First-principles data

compound, space group, case, method, result
zircon-type EuVO4, -, geometry optimized with r2SCAN, CAM-B3LYP, calculated minimum vertical gap between the valence and conduction bands 6.95 eV
Ti2IrCu, Cmcm, -, r2SCAN, magnitude of the Ir quadrupole coupling constant 94.7 MHz; frequency of the uppermost Ir NQR line 47.5 MHz
SrLaCuTe2Se, "Cmcm, no. 63", -, r2SCAN+rVV10 and r2SCAN, hole polaron effective mass 0.95 m_e
Y2Rh3Ir2B4, "Fmmm, no. 69", -, r2SCAN, electric field gradient (EFG) Vzz at iridium nuclei -11.6 ×10²¹ V/m²; asymmetry parameter η of the Ir EFG tensor 0.87; magnitude of the Ir quadrupole coupling constant 229 MHz; frequency of the uppermost Ir NQR line 128 MHz